We ran r2SCAN on BaY4Al5 (P4/mmm) and found that its energy of formation is -0.36 eV per atom. When Cs3AgO2 (Pnnm) is calculated with r2SCAN+rVV10, the energy of formation is -1.07 eV per atom. When RhPd2Pt3 (P4/mmm) is calculated with r2SCAN, the energy of formation is -0.04 eV per atom. We ran r2SCAN on BaPd2Si2 (C2/m) and found that its energy of formation is -0.75 eV per atom. We ran r2SCAN on CaAu6Ga (P4/mmm) and found that its energy of formation is -0.33 eV per atom. When RbICl4 (I4/mcm) is calculated with r2SCAN+rVV10, the energy of formation is -1.06 eV per atom. When Na2CuScF7 (Pnma) is calculated with r2SCAN+U, the energy of formation is -3.17 eV per atom. We ran r2SCAN on ZrNi2Zn (Fm-3m) and found that its energy of formation is -0.39 eV per atom. We ran r2SCAN+U on Ca3Mn2Si3O12 (I41/a) and found that its energy of formation is -3.03 eV per atom. When Ta2NiP (Amm2) is calculated with r2SCAN, the energy of formation is -0.73 eV per atom. We ran r2SCAN+rVV10 on KTlPu2Br8 (P2/m) and found that its energy of formation is -1.72 eV per atom. We ran r2SCAN+rVV10 on Rb2NaPBr6 (Fm-3m) and found that its energy of formation is -1.27 eV per atom. When LaRu2AsP (I4mm) is calculated with r2SCAN, the energy of formation is -1.01 eV per atom. When Cs3BiPa2O9 (P-3m1) is calculated with r2SCAN, the energy of formation is -2.60 eV per atom. We ran r2SCAN+rVV10 on Cs8P2S (Immm) and found that its energy of formation is -0.59 eV per atom. We ran r2SCAN+rVV10 on TlGdZnSe3 (Cmcm) and found that its energy of formation is -1.29 eV per atom.